Calculated properties

Calculations on CsRbNpBr6 [#163] with r²SCAN+rVV10 shifted to the HSE06 gap yield a direct optical absorption onset E_onset at 1 μm⁻¹ of 3.01 eV, a calculated energy difference ΔE (absorption onset minus band gap) of 0.06 eV, a direct optical absorption onset E_onset at 10 μm⁻¹ of 4.49 eV, an optical absorption coefficient for vertical transitions at a wavelength of 589 nm of 0.00 per μm and an ideal PCE at 0.5 μm absorber thickness (direct transitions only) of 3.2 %.